Calculated properties

compound	space group	system	functional	remark	result
monoclinic HfO2	P21/c	Sr on Hf's site next to a vacancy of O, on the O site with 3 Hf neighbours at a mean 2.08 Å, net spin 1 μB at charge +1 and 0 μB at charge 0	HISS	one charge is never the lowest (negative U); such values missed their lab check	vertical emission energy if radiative (electron capture at charge +1) 4.07 eV
beta-N4Si3	P63/m	N-site vacancy adjacent to a Ti dopant on a Si site (V_N–Ti_Si), on the N site with 3 Si neighbours at a mean 1.73 Å, net spin 0 μB at charge +3 and 1 μB at charge +2, in a metastable form at charge +2	HISS	it has rearranged away from the named sites; one charge is never the lowest (negative U)	mass-weighted displacement ΔQ between the charge states (+3/+2) 1.18 amu^½ Å; largest displacement of an atom between the charge states (+3/+2) 0.11 Å
the aqueous cleavage of the Si-O bond of Si(CH3)2(OH)-OH (a cluster model of a low-k organosilicate) by OH⁻	-	3 further explicit waters, etchant at 1 mol/L, associative path	B3LYP-D4/C-PCM	this method missed its lab check	Gibbs energy rise at 25 °C (between the two points that set ωB97M-V's barrier) 74.1 kJ/mol
amorphous In-Ga mixed oxide with a molar In-to-Ga ratio of 3:1	-	Ga atom (bonded to 5 O; 3.61 Å from the defect) at an O vacancy (charge 0; the missing O was bonded to 3 In; nearest metals In at 1.6 Å, In at 2.2 Å, In at 2.6 Å, In at 2.8 Å and Ga at 3.0 Å)	LAK on r2SCAN geometries	such values missed their lab check; a learned potential made the glass	quadrupole coupling C_Q of ⁷¹Ga 22.7 MHz